{"compound": "Zn4InGaO7", "space_group": "P63/mmc, hexagonal", "method": "r²SCAN", "volume per atom [A^3/atom]": 12}
{"compound": "Na4P4O8N4H4·2H2O(100) surface", "space_group": "C2/c, monoclinic", "system": "terminated by a half-occupied layer of Na2H2, with O beneath", "method": "r²SCAN", "surface energy γ [J/m^2]": 0.4}